Q: What does vdW-DF2 give for the (11-20) surface of Pb3CdSnS5 (No. 160) (6.1 Å thin film)?
A: The theoretical min. direct gap is 0.557 eV.

Measurements on bulk AgI (wurtzite, P63mc) find a band gap of 2.8 eV (300 K).
Task: estimate the HSE06+D3 result for a nanosheet of 4H-AgI (3L).
Answer: theoretical min. direct gap 2.792 eV and direction-averaged hole mass mh (harmonic mean) 0.641 m0

Q: What does r2SCAN give for SrPb2Te3 (P-3m1)?
A: The theoretical min. direct gap is 1.572 eV.

Task: estimate the r2SCAN result for the (1 0 0) surface of orthorhombic CaGeO3 perovskite (5.3 Å thin film).
Answer: theoretical min. direct gap 3.052 eV